SiBr3CH3(ads) on Si-terminated MoSi2(112), tetragonal phase by detailed balance with unit sticking on r2SCAN+rVV10//rev-vdW-DF2 (remark: the same calculation in rev-vdW-DF2 missed its lab check on binding energies) -> log₁₀ of the desorption rate coefficient in s⁻¹ at 200 °C 11.6, log₁₀ of the desorption rate coefficient in s⁻¹ at 300 °C 12.4, log₁₀ of the desorption rate coefficient in s⁻¹ at 400 °C 13.0
CH3CH2CH2CH3 adsorbate on Ru(10-11) by detailed balance with unit sticking on r2SCAN+rVV10//rev-vdW-DF2 (remark: the same calculation in rev-vdW-DF2 missed its lab check on binding energies) -> log₁₀ of the desorption rate coefficient in s⁻¹ at 200 °C 7.7, log₁₀ of the desorption rate coefficient in s⁻¹ at 300 °C 9.0, log₁₀ of the desorption rate coefficient in s⁻¹ at 400 °C 10.0
Al(N(CH3)2)2(Me-amd) adsorbed on Al/Rh-terminated RhAl(110), Me-amd: N,N'-dimethylacetamidinate by detailed balance with unit sticking on rev-vdW-DF2 (remark: this method missed its lab check on binding energies) -> log₁₀ of the desorption rate coefficient in s⁻¹ at 200 °C -3.2, log₁₀ of the desorption rate coefficient in s⁻¹ at 300 °C 1.4, log₁₀ of the desorption rate coefficient in s⁻¹ at 400 °C 4.6
CH3CH2I adsorbate on Mo(110) by detailed balance with unit sticking on optB88-vdW//rev-vdW-DF2 (remark: the same calculation in rev-vdW-DF2 missed its lab check on binding energies) -> log₁₀ of the desorption rate coefficient in s⁻¹ at 200 °C 1.6, log₁₀ of the desorption rate coefficient in s⁻¹ at 300 °C 4.1, log₁₀ of the desorption rate coefficient in s⁻¹ at 400 °C 5.8
O2/RuSi(110) (CsCl-type, Ru/Si-terminated) by detailed balance with unit sticking on optB88-vdW//rev-vdW-DF2 (remark: the same calculation in rev-vdW-DF2 missed its lab check on binding energies) -> log₁₀ of the desorption rate coefficient in s⁻¹ at 200 °C -0.5, log₁₀ of the desorption rate coefficient in s⁻¹ at 300 °C 2.4, log₁₀ of the desorption rate coefficient in s⁻¹ at 400 °C 4.5
Ir(CH2CHCH2)3 adsorbate on Ir(111) by detailed balance with unit sticking on rev-vdW-DF2 (remark: this method missed its lab check on binding energies) -> log₁₀ of the desorption rate coefficient in s⁻¹ at 200 °C 3.4, log₁₀ of the desorption rate coefficient in s⁻¹ at 300 °C 5.9, log₁₀ of the desorption rate coefficient in s⁻¹ at 400 °C 7.7
Al(MeCp)(CH3)2 adsorbed on Al/Sc-terminated Al3Sc(111) by detailed balance with unit sticking on rev-vdW-DF2 (remark: this method missed its lab check on binding energies; some starts fell apart, so it may be short-lived) -> log₁₀ of the desorption rate coefficient in s⁻¹ at 200 °C 2.8, log₁₀ of the desorption rate coefficient in s⁻¹ at 300 °C 5.6, log₁₀ of the desorption rate coefficient in s⁻¹ at 400 °C 7.5
cyclic CH2CH2CH2CH2CH2 adsorbed on the Si-terminated TiSi(210) surface (lattice parameters b < c < a) by detailed balance with unit sticking on r2SCAN+rVV10//rev-vdW-DF2 (remark: the same calculation in rev-vdW-DF2 missed its lab check on binding energies) -> log₁₀ of the desorption rate coefficient in s⁻¹ at 200 °C 10.4, log₁₀ of the desorption rate coefficient in s⁻¹ at 300 °C 11.3, log₁₀ of the desorption rate coefficient in s⁻¹ at 400 °C 11.9
Al(CH3CH(CH2)CH3)F2 adsorbed on Al/Co-terminated CoAl(110) by detailed balance with unit sticking on rev-vdW-DF2 (remark: this method missed its lab check on binding energies) -> log₁₀ of the desorption rate coefficient in s⁻¹ at 200 °C -1.6, log₁₀ of the desorption rate coefficient in s⁻¹ at 300 °C 1.9, log₁₀ of the desorption rate coefficient in s⁻¹ at 400 °C 4.3
H2 adsorbed on Si-terminated MnP-type RhSi(011) (axes b < a < c) by detailed balance with unit sticking on r2SCAN+rVV10//rev-vdW-DF2 (remark: the same calculation in rev-vdW-DF2 missed its lab check on binding energies) -> log₁₀ of the desorption rate coefficient in s⁻¹ at 200 °C 11.7, log₁₀ of the desorption rate coefficient in s⁻¹ at 300 °C 11.7, log₁₀ of the desorption rate coefficient in s⁻¹ at 400 °C 11.6
SiH3N(C(CH3)(NCH(CH3)2))(CH(CH3)2) adsorbed on Co(0001) by detailed balance with unit sticking on optB88-vdW//rev-vdW-DF2 (remark: the same calculation in rev-vdW-DF2 missed its lab check on binding energies; some starts fell apart, so it may be short-lived) -> log₁₀ of the desorption rate coefficient in s⁻¹ at 200 °C 10.4, log₁₀ of the desorption rate coefficient in s⁻¹ at 300 °C 11.6, log₁₀ of the desorption rate coefficient in s⁻¹ at 400 °C 12.5
IrF3/IrAl(110) with mixed Al/Ir termination by detailed balance with unit sticking on rev-vdW-DF2 (remark: this method missed its lab check on binding energies) -> log₁₀ of the desorption rate coefficient in s⁻¹ at 200 °C -37.8, log₁₀ of the desorption rate coefficient in s⁻¹ at 300 °C -28.0, log₁₀ of the desorption rate coefficient in s⁻¹ at 400 °C -21.1
Al(CH3)2Cl adspecies on the Al termination of RuAl(100) by detailed balance with unit sticking on RPBE//rev-vdW-DF2 (remark: the same calculation in rev-vdW-DF2 missed its lab check on binding energies) -> log₁₀ of the desorption rate coefficient in s⁻¹ at 200 °C 9.9, log₁₀ of the desorption rate coefficient in s⁻¹ at 300 °C 11.4, log₁₀ of the desorption rate coefficient in s⁻¹ at 400 °C 12.4
SiCl4 on Si-terminated HfSi(210) (b < c < a setting) by detailed balance with unit sticking on optB88-vdW//rev-vdW-DF2 (remark: the same calculation in rev-vdW-DF2 missed its lab check on binding energies) -> log₁₀ of the desorption rate coefficient in s⁻¹ at 200 °C 8.6, log₁₀ of the desorption rate coefficient in s⁻¹ at 300 °C 9.8, log₁₀ of the desorption rate coefficient in s⁻¹ at 400 °C 10.6
Al(CH3CH(CH2)CH3)2(EtCp) adsorbed on Al/Ni-terminated NiAl(110) by detailed balance with unit sticking on optB88-vdW//rev-vdW-DF2 (remark: the same calculation in rev-vdW-DF2 missed its lab check on binding energies; some starts fell apart, so it may be short-lived) -> log₁₀ of the desorption rate coefficient in s⁻¹ at 200 °C 4.4, log₁₀ of the desorption rate coefficient in s⁻¹ at 300 °C 6.9, log₁₀ of the desorption rate coefficient in s⁻¹ at 400 °C 8.7
MoOCl4 adspecies on the Si termination of Mo5Si3(110) by detailed balance with unit sticking on rev-vdW-DF2 (remark: this method missed its lab check on binding energies) -> log₁₀ of the desorption rate coefficient in s⁻¹ at 200 °C -17.6, log₁₀ of the desorption rate coefficient in s⁻¹ at 300 °C -11.3, log₁₀ of the desorption rate coefficient in s⁻¹ at 400 °C -6.9
CH3F adspecies on the Si termination of TaSi2(10-12) by detailed balance with unit sticking on rev-vdW-DF2 (remark: this method missed its lab check on binding energies) -> log₁₀ of the desorption rate coefficient in s⁻¹ at 200 °C 12.1, log₁₀ of the desorption rate coefficient in s⁻¹ at 300 °C 12.3, log₁₀ of the desorption rate coefficient in s⁻¹ at 400 °C 12.4
HCHO adsorbed on Al-terminated γ-TiAl(110) by detailed balance with unit sticking on r2SCAN+rVV10//rev-vdW-DF2 (remark: the same calculation in rev-vdW-DF2 missed its lab check on binding energies; the slab's lower magnetic state isn't used) -> log₁₀ of the desorption rate coefficient in s⁻¹ at 200 °C -5.8, log₁₀ of the desorption rate coefficient in s⁻¹ at 300 °C -1.8, log₁₀ of the desorption rate coefficient in s⁻¹ at 400 °C 1.0
SiH3Br adspecies on the Si termination of Mo3Si(110) by detailed balance with unit sticking on optB88-vdW//rev-vdW-DF2 (remark: the same calculation in rev-vdW-DF2 missed its lab check on binding energies; some starts fell apart, so it may be short-lived) -> log₁₀ of the desorption rate coefficient in s⁻¹ at 200 °C 1.4, log₁₀ of the desorption rate coefficient in s⁻¹ at 300 °C 4.0, log₁₀ of the desorption rate coefficient in s⁻¹ at 400 °C 5.9
H2 adspecies on the Si termination of NiSi2(111) by detailed balance with unit sticking on rev-vdW-DF2 (remark: this method missed its lab check on binding energies) -> log₁₀ of the desorption rate coefficient in s⁻¹ at 200 °C 11.3, log₁₀ of the desorption rate coefficient in s⁻¹ at 300 °C 11.2, log₁₀ of the desorption rate coefficient in s⁻¹ at 400 °C 11.1
SiF3CH3/NiSi(111) with mixed Ni/Si termination by detailed balance with unit sticking on r2SCAN+rVV10//rev-vdW-DF2 (remark: the same calculation in rev-vdW-DF2 missed its lab check on binding energies) -> log₁₀ of the desorption rate coefficient in s⁻¹ at 200 °C 12.2, log₁₀ of the desorption rate coefficient in s⁻¹ at 300 °C 12.6, log₁₀ of the desorption rate coefficient in s⁻¹ at 400 °C 12.9
surface-bound SiH3CH3 on IrSi (011) in the b < a < c axis setting, Si-terminated by detailed balance with unit sticking on rev-vdW-DF2 (remark: this method missed its lab check on binding energies) -> log₁₀ of the desorption rate coefficient in s⁻¹ at 200 °C 11.5, log₁₀ of the desorption rate coefficient in s⁻¹ at 300 °C 12.1, log₁₀ of the desorption rate coefficient in s⁻¹ at 400 °C 12.4
CH3C(CH3)NC(CH3)O adsorbate on Cu(111) by detailed balance with unit sticking on r2SCAN+rVV10//rev-vdW-DF2 (remark: the same calculation in rev-vdW-DF2 missed its lab check on binding energies) -> log₁₀ of the desorption rate coefficient in s⁻¹ at 200 °C 6.4, log₁₀ of the desorption rate coefficient in s⁻¹ at 300 °C 8.7, log₁₀ of the desorption rate coefficient in s⁻¹ at 400 °C 10.3
Co(iPr-amd)2 adsorbed on Co/Si-terminated CoSi(100), iPr-amd: N,N'-diisopropylacetamidinate by detailed balance with unit sticking on r2SCAN+rVV10//rev-vdW-DF2 (remark: the same calculation in rev-vdW-DF2 missed its lab check on binding energies; the energy of spin polarization is rev-vdW-DF2's; close to its periodic image, so may depend on the cell's size; may be bound too weakly, as this method favours another spin; the slab's lower magnetic state isn't used) -> log₁₀ of the desorption rate coefficient in s⁻¹ at 200 °C -18.9, log₁₀ of the desorption rate coefficient in s⁻¹ at 300 °C -11.6, log₁₀ of the desorption rate coefficient in s⁻¹ at 400 °C -6.5
AlBr adspecies on the Al termination of Al3Ta(110) by detailed balance with unit sticking on rev-vdW-DF2 (remark: this method missed its lab check on binding energies; the surface itself rearranges; some starts fell apart, so it may be short-lived) -> log₁₀ of the desorption rate coefficient in s⁻¹ at 200 °C 0.3, log₁₀ of the desorption rate coefficient in s⁻¹ at 300 °C 3.0, log₁₀ of the desorption rate coefficient in s⁻¹ at 400 °C 4.9
AlBr3 adsorbate on W(110) by detailed balance with unit sticking on optB88-vdW//rev-vdW-DF2 (remark: the same calculation in rev-vdW-DF2 missed its lab check on binding energies; a pose with a barely broken bond is lower; some starts fell apart, so it may be short-lived) -> log₁₀ of the desorption rate coefficient in s⁻¹ at 200 °C -11.4, log₁₀ of the desorption rate coefficient in s⁻¹ at 300 °C -6.6, log₁₀ of the desorption rate coefficient in s⁻¹ at 400 °C -3.3
CH4 adspecies on the Si termination of C54 TiSi2(111) by detailed balance with unit sticking on rev-vdW-DF2 (remark: this method missed its lab check on binding energies) -> log₁₀ of the desorption rate coefficient in s⁻¹ at 200 °C 11.4, log₁₀ of the desorption rate coefficient in s⁻¹ at 300 °C 11.4, log₁₀ of the desorption rate coefficient in s⁻¹ at 400 °C 11.4
SiI4 adspecies on the Si termination of CoSi2(111) by detailed balance with unit sticking on rev-vdW-DF2 (remark: this method missed its lab check on binding energies) -> log₁₀ of the desorption rate coefficient in s⁻¹ at 200 °C 10.1, log₁₀ of the desorption rate coefficient in s⁻¹ at 300 °C 11.2, log₁₀ of the desorption rate coefficient in s⁻¹ at 400 °C 12.0
Al(acac)(CH3)2/Ni(111), acac: acetylacetonate by detailed balance with unit sticking on r2SCAN+rVV10//rev-vdW-DF2 (remark: the same calculation in rev-vdW-DF2 missed its lab check on binding energies; some starts fell apart, so it may be short-lived) -> log₁₀ of the desorption rate coefficient in s⁻¹ at 200 °C -0.1, log₁₀ of the desorption rate coefficient in s⁻¹ at 300 °C 3.4, log₁₀ of the desorption rate coefficient in s⁻¹ at 400 °C 5.9
HN(CH3)2 adsorbate on Rh(111) by detailed balance with unit sticking on rev-vdW-DF2 (remark: this method missed its lab check on binding energies) -> log₁₀ of the desorption rate coefficient in s⁻¹ at 200 °C 3.0, log₁₀ of the desorption rate coefficient in s⁻¹ at 300 °C 5.4, log₁₀ of the desorption rate coefficient in s⁻¹ at 400 °C 7.1
SiO adspecies on the Al termination of Al3Ti(110) by detailed balance with unit sticking on r2SCAN+rVV10//rev-vdW-DF2 (remark: the same calculation in rev-vdW-DF2 missed its lab check on binding energies; some starts fell apart, so it may be short-lived) -> log₁₀ of the desorption rate coefficient in s⁻¹ at 200 °C -13.1, log₁₀ of the desorption rate coefficient in s⁻¹ at 300 °C -7.9, log₁₀ of the desorption rate coefficient in s⁻¹ at 400 °C -4.3